Calculated properties

Crystal	System	Functional	Remark	Barrier height from the separately adsorbed reactants [eV]
HI* + Cl* → HCl* + I* on Rh(111)	-	r2SCAN+rVV10//rev-vdW-DF2	the same calculation in rev-vdW-DF2 missed its lab check; the slab's lower magnetic state isn't used	0.03
acac* + O* → CH₃C(O)CHC(CH₂)O* + OH* on the Mo(321) surface	acac: acetylacetonate	rev-vdW-DF2	this method missed its lab check	1.26
reaction TiBr₄* + AlI₂* → AlBrI₂* + TiBr₃* on the Al-terminated Al₃Ti(110) surface	-	optB88-vdW//rev-vdW-DF2	the same calculation in rev-vdW-DF2 missed its lab check; the program warned about an electronic state; further bonds break past the saddle	0.29
reaction dmbd* + O* → CH3C(CH)C(CH2)CH3* + OH* on Ru(10-15)	dmbd: 2,3-dimethylbutadiene	RPBE//rev-vdW-DF2	-	2.14